DFT-r2SCAN run on WNi4P16 (C2/c) finished: plasma frequency = 1.89 eV, rms Fermi velocity = 2.20 ×10⁵ m/s, resistivity times mean free path = 34.0 ×10⁻¹⁶ Ω m², lowest plasma frequency = 1.35 eV, highest plasma frequency = 2.12 eV, resistivity times mean free path along best axis = 27.0 ×10⁻¹⁶ Ω m²
DFT-r2SCAN run on V₂NbSb (Ama2) finished: plasma frequency = 1.63 eV, rms Fermi velocity = 2.05 ×10⁵ m/s, resistivity times mean free path = 41.0 ×10⁻¹⁶ Ω m², lowest plasma frequency = 1.59 eV, highest plasma frequency = 1.70 eV, resistivity times mean free path along best axis = 38.3 ×10⁻¹⁶ Ω m²
DFT-r2SCAN run on Al₃V₄Y₂N₃ (C2/c) finished: plasma frequency = 1.57 eV, rms Fermi velocity = 1.73 ×10⁵ m/s, resistivity times mean free path = 39.5 ×10⁻¹⁶ Ω m², lowest plasma frequency = 0.94 eV, highest plasma frequency = 1.83 eV, resistivity times mean free path along best axis = 29.9 ×10⁻¹⁶ Ω m²
DFT-r2SCAN run on Al₂Hf₅C₃ (R-3m) finished: plasma frequency = 3.83 eV, rms Fermi velocity = 6.06 ×10⁵ m/s, resistivity times mean free path = 20.8 ×10⁻¹⁶ Ω m², lowest plasma frequency = 1.76 eV, highest plasma frequency = 4.53 eV, resistivity times mean free path along best axis = 15.2 ×10⁻¹⁶ Ω m²
DFT-r2SCAN run on InZnSc₂ (P4/mmm) finished: plasma frequency = 3.32 eV, rms Fermi velocity = 3.32 ×10⁵ m/s, resistivity times mean free path = 17.7 ×10⁻¹⁶ Ω m², lowest plasma frequency = 2.99 eV, highest plasma frequency = 3.47 eV, resistivity times mean free path along best axis = 16.9 ×10⁻¹⁶ Ω m²
DFT-r2SCAN run on Ru₃CoCa₂B₄ (P-4m2) finished: plasma frequency = 2.90 eV, rms Fermi velocity = 3.82 ×10⁵ m/s, resistivity times mean free path = 23.6 ×10⁻¹⁶ Ω m², lowest plasma frequency = 1.42 eV, highest plasma frequency = 3.41 eV, resistivity times mean free path along best axis = 17.2 ×10⁻¹⁶ Ω m²
DFT-r2SCAN run on Sr2Rh2Sb (C2/c) finished: plasma frequency = 1.84 eV, rms Fermi velocity = 3.91 ×10⁵ m/s, resistivity times mean free path = 61.9 ×10⁻¹⁶ Ω m², lowest plasma frequency = 1.28 eV, highest plasma frequency = 2.54 eV, resistivity times mean free path along best axis = 37.1 ×10⁻¹⁶ Ω m²
DFT-r2SCAN run on In₂RhSc (Cmcm) finished: plasma frequency = 4.33 eV, rms Fermi velocity = 5.40 ×10⁵ m/s, resistivity times mean free path = 15.1 ×10⁻¹⁶ Ω m², lowest plasma frequency = 4.00 eV, highest plasma frequency = 4.62 eV, resistivity times mean free path along best axis = 13.4 ×10⁻¹⁶ Ω m²